Calculated properties

crystal  space group  theory  hole effective mass mh* harmonically averaged over directions [mₑ]  Voigt–Reuss–Hill shear modulus [GPa]  isotropic Young's modulus in the Voigt–Reuss–Hill (VRH) scheme [GPa]  largest normal-mode wavenumber at the simulation cell's Brillouin-zone center [cm⁻¹]  Poisson's ratio (Voigt–Reuss–Hill average)  longitudinal wave speed cL in a polycrystal [km s⁻¹]
BaSrZrTiO6  F-43m  r2SCAN  1.243  104.7  261.9  814.3  0.250  7.426